{"compound": "(100) tetragonal O4 Si1 Ti1 surface", "space_group": "P-421m, no. 113", "system": "10.9 Å slab", "method": "DFT-HSE06", "specific surface energy [J/m2]": 0.77}
{"compound": "trigonal Ba3 Nb1 O9 Ta1 Ti1", "space_group": "P3m1, no. 156", "method": "SevenNet-l3i5 (machine-learned potential)", "isotropic shear modulus μ (Hill approximation) [GPa]": 78.18, "Hill Young's modulus EH [GPa]": 200.1, "maximum zone-centre vibrational frequency of the computational cell [1/cm]": 642.7, "enthalpy of mixing ΔH_mix from the P-3m1 end members Ba3Ta2TiO9 and Ba3Nb2TiO9 [meV/atom]": -5.237, "polycrystalline Poisson's ratio ν (Hill average)": 0.280, "longitudinal wave velocity of the polycrystalline aggregate [km/s]": 6.057}
{"compound": "Cs2LiIrBr6", "space_group": "P-3m1", "method": "PET-OMAD-S (machine-learned potential)", "formation energy [eV per atom]": -1.31}
{"compound": "orthorhombic Cu2 Ge1 S3", "space_group": "Cmc21, no. 36", "system": "Si substituting for Ge, 1/6 substitution", "method": "DFT (LDA)", "remark": "doubtful: it includes the strain energy of another functional's geometry", "energy of substitution [eV]": -0.82}
{"compound": "(001) tetragonal BaMoO4 surface", "system": "12.6 Å slab", "method": "DFT-HSE06", "average nearest-neighbour interatomic distance [angstrom]": 1.921, "film thickness (nucleus to nucleus) [angstrom]": 11.38, "minimum nearest-neighbour distance [angstrom]": 1.739}
{"compound": "(100) monoclinic Ag1 In1 Sn3 surface", "space_group": "C2/m, no. 12", "system": "9.2 Å slab", "method": "DFT-r2SCAN", "remark": "doubtful", "D(E) averaged from about 0.2 eV below to about 0.2 eV above EF [states/eV per atom]": 0.389}
{"compound": "Cd2HgS2Te", "space_group": "I-4m2", "system": "(100) surface, 10.8 Å film", "method": "DFT (LDA)", "electron affinity (EA) [eV]": 4.86}
{"compound": "(001) orthorhombic Al4 Fe1 Y1 surface", "space_group": "Pmma, no. 51", "system": "20.0 Å slab", "method": "PBEsol+DMFT", "calculated band gap [eV]": 0.00}
{"compound": "hexagonal Ca2 Cu3 Ga1", "space_group": "P63/mmc, no. 194", "method": "DFT-r2SCAN", "a-axis lattice constant [angstrom]": 5.355, "length of lattice vector c [angstrom]": 8.540, "theoretical density [g/cm³]": 5.332, "average nearest-neighbour interatomic distance [angstrom]": 2.773, "minimum nearest-neighbour distance [angstrom]": 2.631}
{"compound": "tetragonal B1 Co1", "space_group": "I41/amd, no. 141", "method": "DFT-r2SCAN", "D(E) averaged from about 0.2 eV below to about 0.2 eV above EF [states/eV per atom]": 0.628}
{"compound": "(101) tetragonal Ba2 Bi1 Cu3 O6 surface", "space_group": "P4/mmm, no. 123", "system": "7.3 Å slab", "method": "DFT-PBEsol", "specific surface energy [J/m2]": 0.70}
{"compound": "MgSn4Se5", "space_group": "C2/m", "system": "Ge substituting for Sn (site 2 of 2), 1 in 12", "method": "PET-OMat-S (machine-learned potential)", "energy of substitution [eV]": 0.50}
{"compound": "tetragonal Ir1 O4 Ru1", "space_group": "I41md, no. 109", "system": "neutral Ru vacancy, 24-atom supercell, referenced to the pure elements", "method": "OFR2", "remark": "doubtful: it includes the strain energy of another functional's geometry", "E_f [eV]": 4.25}
{"compound": "Ta2VMo3", "space_group": "P4/mmm", "method": "HSEsol", "D(E) averaged from about 0.2 eV below to about 0.2 eV above EF [states/eV per atom]": 0.624}
{"compound": "hexagonal N1 S1 Sc2", "space_group": "P63/mmc, no. 194", "method": "r2SCAN+D3(BJ)", "calculated band gap [eV]": 0.00}
{"compound": "rhombohedral Br6 Ca1 In2 Pb1", "space_group": "R3, no. 146", "system": "neutral antisite Br on the In sublattice (site 2 of 2), 30-atom supercell, referenced to the pure elements", "method": "DFT-PBEsol", "E_f [eV]": 1.35}
{"compound": "(11-20) O3-type NaCoO2 surface", "system": "5.8 Å slab", "method": "LDA+U", "net spin moment [μ_B/atom]": 1.00}
{"compound": "orthorhombic O8 Si1 Sn3", "space_group": "C222, no. 21", "method": "B1WC", "calculated band gap [eV]": 3.25}
{"compound": "(100) monoclinic Co4 Fe1 Ni8 surface", "space_group": "C2/m, no. 12", "system": "11.7 Å slab", "method": "DFT-HSE06", "net spin moment [μ_B/atom]": 1.33}
{"compound": "tetragonal Ga1 Sb1 Zr4", "space_group": "P4/mcc, no. 124", "system": "neutral H interstitial defect, 24-atom supercell, referenced to the pure elements", "method": "r2SCAN+SOC", "remark": "doubtful: it includes the strain energy of another functional's geometry", "E_f [eV]": -0.79}
{"compound": "monoclinic Al7 Rh2 Ru5", "space_group": "P2/m, no. 10", "system": "Sn substituting for Al (site 3 of 4), 1/14 substitution", "method": "TASK", "D(E) averaged from about 0.4 eV below to about 0.4 eV above EF [states/eV per atom]": 0.499}
{"compound": "(100) tetragonal In1 Pd2 Th2 surface", "space_group": "P4/mbm, no. 127", "system": "7.8 Å slab", "method": "DFT-HSE06", "remark": "doubtful: it includes the strain energy of another functional's geometry", "specific surface energy [J/m2]": 1.53}
{"compound": "Zr4Sn2CN", "space_group": "P-3m1", "system": "(11-20) surface, 8.3 Å film", "method": "DFT-PBEsol", "vacuum work function [eV]": 3.48}
{"compound": "rhombohedral Ir2 Nb3 Ti3", "space_group": "R32, no. 155", "system": "neutral antisite Ir on the Ti sublattice, 32-site supercell", "method": "DFT-r2SCAN", "D(E) averaged from about 0.4 eV below to about 0.4 eV above EF [states/eV per atom]": 0.756}
{"compound": "orthorhombic Ga2 Mg4 Sr1", "space_group": "Cmmm, no. 65", "method": "DFT-PBEsol", "D(E) averaged from about 0.4 eV below to about 0.4 eV above EF [states/eV per atom]": 0.412}
{"compound": "monoclinic Mg1 Pb1 Se6 Sn4", "space_group": "P2/m, no. 10", "method": "DFT-r2SCAN", "a-axis lattice constant [angstrom]": 7.373, "b lattice parameter [angstrom]": 4.224, "length of lattice vector c [angstrom]": 10.30}
{"compound": "Ir2Ni3Cu3Al8", "space_group": "P4mm", "system": "Zn substituting for Cu (next to 8 Al, 1 Cu and 5 Ir), 1 in 6", "method": "r2SCAN+SOC", "remark": "doubtful: it includes the strain energy of another functional's geometry", "energy of substitution [eV]": 0.65}
{"compound": "monoclinic Ba3 Br4 Cd4 Sb4 Sr1", "space_group": "Pm, no. 6", "method": "DFT-PBEsol", "formation energy [eV per atom]": -1.19}
{"compound": "(110) cubic F6 Fe1 Fr3 surface", "space_group": "Fm-3m, no. 225", "system": "10.1 Å slab", "method": "DFT-r2SCAN", "net spin moment [μ_B/atom]": 0.50}
{"compound": "TlAt", "space_group": "Fm-3m", "system": "(001) surface, 3.5 Å film", "method": "DFT-PBEsol", "electron affinity (EA) [eV]": 2.95}
{"compound": "hexagonal C2 P1 Si1 Zr4", "space_group": "P-6m2, no. 187", "method": "DFT-r2SCAN", "D(E) averaged from about 0.2 eV below to about 0.2 eV above EF [states/eV per atom]": 0.315}
{"compound": "monoclinic Mg7 O8 Zn1", "space_group": "Cm, no. 8", "method": "DFT-r2SCAN", "calculated widest gap in the density of states around EF [eV]": 3.508, "calculated electronic gap between occupied and empty levels [eV]": 3.508}